DFT results

[one-shot HSE06 on r2SCAN+rVV10 orbitals and geometries] substrate-free ZrO2 film 5 cation layers thick, cut parallel to the (-111) plane of the monoclinic P21/c crystal, H2O coverage of 5 per 44 Å² on each side (remark: not checked against measurements): energy with respect to the bulk monoclinic (P21/c) phase and isolated H2O at 0 K = -146.7 meV per cation